Calculated properties

NiMn4C2As (space group P-6m2) / BEEF-vdW / magnetic moment 1.1 μB/atom